First-principles data

HgGa₂As₂ in Cmmm / DFT (PBE) (remark: doubtful) / density of states within about 0.2 eV of the Fermi level 0.370 states/eV per atom
ZnGeSi₂N₄ in I-4, -3% uniaxial deformation along [001] / vdW-DF-cx (remark: doubtful) / density of states within about 0.2 eV of the Fermi level 0.065 states/eV per atom
beta-SrSi2 in I41/amd / LDA+SOC / density of states within about 0.2 eV of the Fermi level 0.287 states/eV per atom
Mo2GaC MAX phase in P63/mmc / DFT-LDA / density of states within about 0.2 eV of the Fermi level 0.583 states/eV per atom
NiAs-type SnCu / DFT (PBEsol) / density of states within about 0.2 eV of the Fermi level 0.327 states/eV per atom / mean Fermi velocity 11.64 10⁵ m/s
SnSi₄C₃Ge₂ in R3m, at p = 8 GPa / PBE+SOC / density of states within about 0.2 eV of the Fermi level 0.161 states/eV per atom
ZrTi in P-3m1 / DFT (PBE) / density of states within about 0.2 eV of the Fermi level 1.032 states/eV per atom / mean Fermi velocity 2.507 10⁵ m/s
Ti₄GaC₂Bi in P-6m2, +0.75% uniaxial deformation along [0001] / RPBE / density of states within about 0.2 eV of the Fermi level 0.495 states/eV per atom / energy relative to the unstrained cell 0.244 meV/atom / uniaxial stress, positive in tension 1.324 GPa
Li2SnSi in P63/mmc, at 2 GPa / DFT (PBE) / density of states within about 0.2 eV of the Fermi level 0.368 states/eV per atom
Ga2BC2 in I4/mmm / r2SCAN meta-GGA / density of states within about 0.2 eV of the Fermi level 0.146 states/eV per atom
KCu₄Se₃ in P4/mmm, +2.4% uniaxial deformation along [100] / DFT (PBEsol) / density of states within about 0.2 eV of the Fermi level 0.400 states/eV per atom / energy relative to the unstrained cell 1.607 meV/atom / uniaxial stress, positive in tension 1.241 GPa
PtCu₃ in C2/m, sheared by +2.25% between the [100] and [010] axes / DFT (PBEsol) / density of states within about 0.2 eV of the Fermi level 0.361 states/eV per atom / mean Fermi velocity 6.731 10⁵ m/s / energy relative to the unstrained cell 1.137 meV/atom / shear stress 1.316 GPa
Nb₂SnMoS₈, free-standing 2D crystal, uniaxial strain of +0.8% parallel to the shortest primitive vector / DFT (PBEsol) / density of states within about 0.2 eV of the Fermi level 0.420 states/eV per atom / energy relative to the unstrained cell 0.513 meV/atom / uniaxial stress, positive in tension 0.514 N/m
InGaNAs in R3m, ε_biax = -3% in the (0001) plane, all other strains zero / DFT-LDA / density of states within about 0.2 eV of the Fermi level 0.117 states/eV per atom
Fe₅CoPtNi in P4/mmm / DFT (PBEsol) / density of states within about 0.2 eV of the Fermi level 1.012 states/eV per atom / spin polarisation near the Fermi level -40.43 % / largest spin moment on one atom 2.594 μB
IrPt₂NiAl₄ in Pmm2 / DFT (PBE) / density of states within about 0.2 eV of the Fermi level 0.353 states/eV per atom